{"compound": "α-niobyl phosphate", "system": "wavelength: 589", "method": "HSE06 with independent particles, at 589 nm", "refractive index n at 589 nm from the HSE06 band structure (below the direct band gap)": 1.93, "589 nm birefringence with the HSE06 hybrid functional (if the photon energy is less than the direct gap)": 0.107}
{"compound": "Zn2V2O7", "space_group": "P-1", "system": "wavelength: 589", "method": "HSE06 with independent particles, at 589 nm", "refractive index n at 589 nm from the HSE06 band structure (below the direct band gap)": 2.14, "589 nm birefringence with the HSE06 hybrid functional (if the photon energy is less than the direct gap)": 0.138}